Calculations on the yttrium iridium germanide Y2Ir2Ge [C2/c] with DFT-r2SCAN yield an electronic DOS at the Fermi energy of 0.66 per eV per atom.
With DFT-r2SCAN, we obtain for YSn4 [Imma] a DOS at E_F with SOC of 0.42 per eV per atom.
With DFT-r2SCAN, we obtain for BaCa4Mg5 [P4/mmm] a formation energy per atom of -0.1 eV atom⁻¹.
With DFT-r2SCAN, we obtain for Ca2Pd3AgAl4 intermetallic [P-4m2] a ratio of absorption cross-section to particle volume for a small sphere suspended in water at wavelengths of 400 to 700 nm of 34 μm²/μm³ and a ratio of absorption cross-section to particle volume for a small sphere suspended in water at wavelengths of 700 to 1350 nm of 2.8 μm²/μm³.
Calculations on the copper aluminum selenide CuAl3Se5 [P1] with DFT-r2SCAN yield a second-order elastic constant C11 of 66.4 GPa, a second-order elastic constant C12 of 35.0 GPa, a second-order elastic constant C13 of 32.6 GPa, a second-order elastic constant C22 of 87.1 GPa, a second-order elastic constant C23 of 21.3 GPa and a second-order elastic constant C33 of 80.6 GPa.
With DFT-r2SCAN, we obtain for LaAu2Al intermetallic [Pnma] an ε_1 at 633 nm of -3.3 and an ε_2 at 633 nm of 19.
Calculations on the scandium tantalum carbide ScTaC2 [R-3m] with DFT-r2SCAN yield an average atomic basin volume of scandium from Bader analysis of 8.9 Å³, an average atomic basin volume of tantalum from Bader analysis of 10.8 Å³ and an average atomic basin volume of carbon from Bader analysis of 13.5 Å³.
With DFT-r2SCAN, we obtain for the calcium rhodium silver carbide Ca2RhAgC [P4/mmm] an electronic DOS at the Fermi energy of 0.33 per eV per atom.
Calculations on C5H9NO4 [Ibam] with r2SCAN+rVV10 shifted to the HSE06 gap yield an optical absorption edge at 1 μm⁻¹ (direct transitions only) of 5.18 eV, a theoretical absorption edge offset above E_g of 0.00 eV, an optical absorption edge at 10 μm⁻¹ (direct transitions only) of 5.21 eV, a linear absorption coefficient (direct transitions, 589 nm) of 0.00 per μm and a theoretical maximum power conversion efficiency of a 0.5 μm thick solar cell from direct absorption of 0.0 %.
Calculations on ordered Rb2Se0.5S0.5 [R-3m] with r2SCAN+rVV10 yield a principal component of the electric field gradient at the selenium site of 1.09 ×10²¹ V/m², a η_Q(Se) of 0.00, a principal component of the electric field gradient at the sulfur site of -0.52 ×10²¹ V/m², a η_Q(S) of 0.00, a size of the S NMR quadrupolar coupling C_Q of 0.871 MHz and a highest pure quadrupole resonance frequency of sulfur of 0.435 MHz.
With DFT-r2SCAN, we obtain for SrLaZn2 intermetallic [P4/mmm] an interband part of Im ε(ω) at a photon energy of 3 eV of 6.1 and an interband part of Im ε(ω) at a photon energy of 5 eV of 3.9.
With r2SCAN+rVV10, we obtain for palladium sulfite [P2_1/m] a principal component of the electric field gradient at the sulfur site of -9.05 ×10²¹ V/m², a η_Q(S) of 0.02, a size of the S NMR quadrupolar coupling C_Q of 15.2 MHz and a highest pure quadrupole resonance frequency of sulfur of 7.60 MHz.
Calculations on CeCrSbO6 [P-31c] with r2SCAN+U yield a principal component of the electric field gradient at the chromium site of 0.48 ×10²¹ V/m², a η_Q(Cr) of 0.03, a size of the Cr NMR quadrupolar coupling C_Q of 1.75 MHz, a highest pure quadrupole resonance frequency of chromium of 0.875 MHz, a principal component of the electric field gradient at the antimony site of 3.58 ×10²¹ V/m² and a η_Q(Sb) of 0.01.
Calculations on Zr2WNi intermetallic [P4/mmm] with DFT-r2SCAN yield a ρλ along the worst axis of 13.8 ×10⁻¹⁶ Ω m².
Calculations on Rb2CdCr2O8·2H2O [P-1] with r2SCAN shifted to the HSE06 gap yield a zero-frequency electronic refractive index of 1.84, an optical dielectric constant of 3.39, a RI at 589 nm of 1.90, a Δn(λ → ∞) of 0.045, a birefringence value (Δn) at λ = 589 nm of 0.051 and an Abbe number V_d of 20.
Calculations on the lithium copper mercury fluoride Li2CuHgF8 [C2/m] with r2SCAN shifted to the HSE06 gap yield a principal refractive index at 589 nm (34° from a) of 1.54, a refractive index (589 nm, 40° from c) of 2.19 and a b-axis refractive index at 589 nm of 4.37.
With r2SCAN+U, we obtain for the chromium tantalum oxide Cr2TaO6 [P-31m] a magnetic moment per atom of 0.6 μ_B/atom.
Calculations on Fe5Al2 intermetallic [R-3m] with DFT-r2SCAN yield a nearest-neighbour Fe–Fe distance of 2.42 angstrom and a d_NN(Fe–Al) of 2.46 angstrom.
With DFT-r2SCAN, we obtain for VW4Mo4 intermetallic [Fmmm] a CIELAB lightness L* of 80, a CIE 1976 a* coordinate of 2, a CIELAB yellow-blue coordinate b* of 0.00 and a chroma in the CIE L*a*b* colour space of 2.
With DFT-r2SCAN, we obtain for the chromium manganese ruthenium silicide CrMnRuSi [F-43m] a magnetic moment per atom of 0.3 μ_B/atom.
With r2SCAN+rVV10, we obtain for the potassium tin antimonide KSnSb [P6_3mc] a m* of holes parallel to the (001) plane of 1.2 m₀ and a hole effective mass along [001] of 0.14 m₀.
Calculations on the francium iron fluoride Fr3FeF6 [Fm-3m] with r2SCAN+U shifted to the HSE06 gap yield a zero-frequency electronic refractive index of 1.57, an optical dielectric constant of 2.46, a RI at 589 nm of 1.58, an Abbe number V_d of 63, an optical absorption edge at 1 μm⁻¹ (direct transitions only) of 6.29 eV and a theoretical absorption edge offset above E_g of 1.00 eV.
Calculations on LaYPd4Al2 intermetallic [P-6m2] with DFT-r2SCAN yield an electronic DOS at the Fermi energy of 0.46 per eV per atom.
Calculations on tungsten(VI) dichloride dioxide [Pmc2_1] with r2SCAN+rVV10 yield a d_NN(W–O) of 1.75 angstrom and a d_NN(W–Cl) of 2.30 angstrom.